| compound | symmetry | case | method | density of states within about 0.4 eV of the Fermi level [states/eV per atom] |
|---|---|---|---|---|
| Mg₂Ga | P31m, No. 157 | - | GGA-PBEsol | 0.340 |
| RhZn₂Ga | P4/mmm, No. 123 | Rh(Zn)⁰ center, 32-site supercell | HSE | 0.274 |